DFT results

Crystal	Case	Method	Remark	Result
a-InGaZnO (In:Ga:Zn = 2:1:2)	O atom (bonded to 2 In and 1 Zn; 3.31 Å from the defect) at interstitial H (charge -1; as a hydroxyl; nearest metals In at 2.6 Å, Zn at 2.7 Å, In at 2.7 Å, In at 2.7 Å and In at 2.8 Å)	LAK on r2SCAN geometries	such values missed their lab check; a learned potential made the glass; it may ionize in a larger cell; metals trap two of the electrons, and in HSE06 such forms are almost never as stable as charge +1; includes a lasting rearrangement of the glass	quadrupole coupling C_Q of ¹⁷O 3.82 MHz
gas-phase dissociation Ru(PhEt)(dmbd)⁻ → Ru(PhEt)⁻ + dmbd	PhEt: ethylbenzene, dmbd: 2,3-dimethylbutadiene	ωB97M-V//ωB97X-D3(BJ)	not checked against measurements; the ion is at best metastable	dissociation energy at 0 K 2.62 eV
3-layer stack of InSe in AbbA CaaC AbbA stacking	stacking listed bottom to top, anions in uppercase	r2SCAN+rVV10	not checked against measurements	mean electrostatic potential at layer 2's atoms minus layer 1's (from the bottom) 15.1 mV; electron transfer upward from layer 1 to layer 2 -0.44 ×10¹² cm⁻²; mean electrostatic potential at layer 3's atoms minus layer 2's (from the bottom) -15.1 mV; electron transfer upward from layer 2 to layer 3 0.44 ×10¹² cm⁻²
free pair of neutral phosphorus and chromium atoms	lowest-lying state found, taken as positive with the positive pole at Cr	scalar-relativistic r2SCAN	-	dipole moment (1.8 Å apart) 3.24 D; dipole moment (2 Å apart) 3.73 D